O_i near the Al₂O₃/GaN(0001) interface, 3.8 Angstrom into the amorphous Al₂O₃ layer from interface 1, the Ga-face (0001) GaN/Al₂O₃ interface, 0 state bonded to 2 Al + 1 O, -2 state bonded to 3 Al; TASK (remark: one site in one model; the same calculation in HSE06 missed its lab check); thermodynamic charge transition level ε(0/-2) referenced to the GaN valence band maximum 0.44 eV
N substituting for O near the interface of Al₂SiO₅ on GaN(0001), amorphous Al₂SiO₅ side of interface 1, 0.8 Å in, GaN Ga face (0001), bonded to 2 Al + 1 Ga; TASK (remark: one site in one model; a metastable level in HSE06; not converged with the cell's size; the same calculation in HSE06 missed its lab check); thermodynamic charge transition level ε(+2/+1) referenced to the GaN valence band maximum 1.09 eV